Q: What does r²SCAN + Landauer transport give for Mg at the Σ3 (111)[1-10] symmetric tilt grain boundary (coherent twin) in fcc Cu (substituting for Cu, 6.02 solute atoms per nm²) (remark: this method missed its lab check on pure metals' clean boundaries; the solute hardly binds there; the solute's site lies off the boundary plane; may not be converged)?
A: The increase in resistance-area product over the clean boundary is 0.0489 fΩ m², the areal resistance is 0.0740 fΩ m², the R̄ is 7.63 % and the Landauer conductance per unit area is 1.031 ×10¹⁵ S/m².

Task: estimate the PBEsol + Landauer transport result for Mg at the Σ11 [11̄0] symmetric tilt grain boundary with (113) boundary plane in fcc Al (Al-site substitution, solute areal density 1.08 nm⁻²) (remark: the same calculation in r2SCAN missed its lab check on pure metals' clean boundaries; may not be converged).
Answer: increase in resistance-area product over the clean boundary 0.018 fΩ m², areal resistance 0.308 fΩ m², R̄ 31.8 % and Landauer conductance per unit area 1.034 ×10¹⁵ S/m²

Task: estimate the LDA + Landauer transport result for Co substituting for Ni at the Σ5 (210)[001] symmetric tilt grain boundary in CsCl-type NiAl (5.45 solute atoms per nm²) (remark: the same calculation in r2SCAN missed its lab check on pure metals' clean boundaries; the solute hardly binds there; the solute's site lies off the boundary plane; what a magnetic solute adds depends strongly on the functional; the functionals differ on the solute's moment; may not be converged; its magnetic state is unsure).
Answer: increase in resistance-area product over the clean boundary 0.215 fΩ m², areal resistance 0.988 fΩ m², R̄ 50.3 % and Landauer conductance per unit area 0.5089 ×10¹⁵ S/m²

Task: estimate the LAK + Landauer transport result for Ti_Co at the Σ3 (112)[11̄0] STGB in fluorite-type CoSi₂ (number of solute atoms per unit GB area = 0.96 nm⁻²) (remark: the same calculation in r2SCAN missed its lab check on pure metals' clean boundaries; may not be converged).
Answer: increase in resistance-area product over the clean boundary 0.050 fΩ m², areal resistance 1.86 fΩ m², R̄ 60.0 % and Landauer conductance per unit area 0.3226 ×10¹⁵ S/m²